First-principles data

Calculations on a Σ5(210) grain boundary in Co with C in hole 1 and P for its tight atom, in a 2-fold cell with PET-OMATPES (a learned potential) yield a segregation energy per defect of -0.818 eV, a boundary energy of 0.562 J/m² and an excess volume of 0.646 Å.
With r2SCAN, we obtain for a 4-fold supercell of the Σ11(113) copper grain boundary with carbon segregated to interstices 1 and 3 a segregation energy per defect of -0.666 eV, a boundary energy of -0.147 J/m², an excess volume of 0.446 Å and a specific resistance of 0.5335 fΩ m².
Calculations on a Σ11 CSL boundary in Ir with a (113) boundary plane with PET-MAD (a learned potential) yield a boundary energy of 0.455 J/m² and an excess volume of 0.123 Å.
With PET-MAD (a learned potential), we obtain for a Σ11(113) grain boundary in Cu with B in hole 1 and H in hole 3 a segregation energy per defect of -0.346 eV, a boundary energy of -0.704 J/m² and an excess volume of 0.869 Å.
Calculations on the insertion of AlCl into the ClH2Si–Cl bond with CCSD(T) at the basis limit yield an insertion barrier of 77.24 kJ/mol and a reaction energy of -120.88 kJ/mol.
With PET-MAD (a learned potential, unrelaxed), we obtain for Al_Si at the a-Ti0.33Si0.67/Si contact (plane 3, site 4, 4 Si neighbours, sample 2) a segregation energy from the bulk of -0.241 eV.
Calculations on boron migrating across the O–Si(IV)–O unit around site 102 (141° and 162° Si–O–Si bridges) in SiO2 glass with a single oxygen vacancy with r2SCAN (VASP, on a learned potential's structure) yield an energy change in the hop of -0.542 eV and a migration barrier of 3.22 eV.
Calculations on sample 1 of the interface between amorphous Ti0.62(Si,Ge)0.38 and the underlying Si0.5Ge0.5 with Ga-for-Ge substitution in the film (site 10, adjacent to 8 Ti and 1 Si) with a tunnelling model on r2SCAN (VASP, relaxed) yield a log10 of the contact resistivity in Ω cm² of -9.05.
With PET-MAD (a learned potential), we obtain for As diffusion jump via Si⁰–Si³⁺–O at the SiO2/Si(110) interface (model C, entry 9, d(Si–Si) = 2.34 Å, ∠Si–O–Si = 134°, q = +1) an energy change in the hop of 0.952 eV and a migration barrier of 1.67 eV.
With PET-MAD (a learned potential), we obtain for a Σ13(320) molybdenum grain boundary a boundary energy of 1.68 J/m² and an excess volume of 0.151 Å.
With r2SCAN (VASP, relaxed), we obtain for Sn_Si at the a-Zr0.50Si0.50/Si contact (plane 4, site 1, 4 Si neighbours, sample 2) a segregation energy from the bulk of 0.11 eV, a shift of the electron barrier of -0.0189 eV and a volume added by the dopant of 7.34 Å³.
Calculations on an amorphous Ti0.50Si0.50 contact on Si (sample 23) with Se in place of the Si atom at site 11 in the film (adjacent to 6 Ti and 3 Si) with PET-MAD (a learned potential, unrelaxed) yield a segregation energy from the bulk of -0.597 eV.